We ran r2SCAN+rVV10 on a shorted capacitor of polar (Pca21) ZrO2 (111) between Ru(0001) electrodes (6 cation planes thick, hcp Ru strained to fit the film, abrupt single-domain model, polarization counted from cubic fluorite, with 1/2 O added and 1/2 H added for each outermost cation at its top interface, polarized away from the top interface, at the interface that the polarization points away from) (remark: not checked against measurements) and found that its signed distance from the film's outermost cation plane to its outermost oxygen atom (outward positive) is 2.18 Å.